r²SCAN gives an O atom (neighbours In at 2.10 Å (which has 5 O), In at 2.14 Å (6 O), In at 2.15 Å (6 O); 2.76 Å from the defect) at an O vacancy holding one H (charge +1; as H on metal; the missing O was bonded to 2 In and 1 Ga; nearest metals Ga at 1.9 Å, In at 2.0 Å, In at 2.4 Å, Ga at 3.3 Å and Zn at 3.4 Å) in amorphous InGaZnO4 (cooled at 3 K/ps) (remark: such values missed their lab check; a learned potential made the glass) a quadrupole coupling C_Q of ¹⁷O of 3.70 MHz and a field-gradient asymmetry η of 0.50.